DFT results

non-crystalline InGaZnO4, O atom (neighbours Ga at 1.85 Å (which has 4 O), Ga at 1.89 Å (4 O), In at 2.15 Å (6 O); 2.51 Å from the defect) at an O vacancy (charge +2; the missing O was bonded to 2 Ga and 1 Zn; nearest metals Zn at 1.6 Å, Ga at 2.3 Å, Ga at 2.3 Å, Ga at 2.6 Å and Ga at 3.2 Å), broadening of 1 eV, energy axis shifted so the ZnO peak matches experiment
functional: r2SCAN with a full core hole
remark: not checked against measurements; a learned potential made the glass
O K-edge XAS peak cross-section (1st of 2 peaks): 1.48 Mb
cross section at the 2nd of 2 maxima in the O K-edge NEXAFS: 0.73 Mb